Calculated properties

## RuCoNi2Si8 (Cm), +5.4% shear strain between [100] and [010]
PBE results
mean nearest-neighbour (NN) spacing: 2.333 Å
minimum first-shell distance around Si: 2.307 Å
largest Si–ligand distance in the first coordination shell: 2.968 Å

## MgZnO2 (Pmmn), +3.6% uniaxial strain along [001], other dimensions held
r2SCAN results
mean nearest-neighbour (NN) spacing: 2.118 Å
minimum first-shell distance around O: 2.117 Å
largest O–ligand distance in the first coordination shell: 2.191 Å

## Ca2FeO3Cl, isolated sheet, -1% biaxial strain in its plane
PBE results
mean nearest-neighbour (NN) spacing: 2.186 Å
thickness between the outermost atoms: 12.01 Å
minimum first-shell distance around Fe: 1.912 Å
largest Fe–ligand distance in the first coordination shell: 1.940 Å

## tungsten(VI) oxide (Ama2), on the lattice of CrO3
PBE+D3(BJ) results
mean nearest-neighbour (NN) spacing: 1.766 Å
mean W-site bond distance (CN = 4): 1.802 Å

## WMo3S8 (Pmm2), on the lattice of WMo3Se8
rev-vdW-DF2 results
mean nearest-neighbour (NN) spacing: 2.444 Å
mean S-site bond distance (CN = 3): 2.446 Å

## stannous oxide, isolated sheet, +1% biaxial strain in its plane
PBEsol results
mean nearest-neighbour (NN) spacing: 2.237 Å
thickness between the outermost atoms: 2.330 Å
minimum first-shell distance around O: 2.237 Å
largest O–ligand distance in the first coordination shell: 2.237 Å

## FePt2Ni (P4/mmm), +1.5% shear strain between [100] and [001]
PBE results
mean nearest-neighbour (NN) spacing: 2.652 Å
minimum first-shell distance around Pt: 2.652 Å
largest Pt–ligand distance in the first coordination shell: 2.733 Å

## Sc2O2S (P63/mmc), +1.5% uniaxial strain along [1-100], other dimensions held
PBEsol results
mean nearest-neighbour (NN) spacing: 2.222 Å
minimum first-shell distance around Sc: 2.101 Å
largest Sc–ligand distance in the first coordination shell: 2.145 Å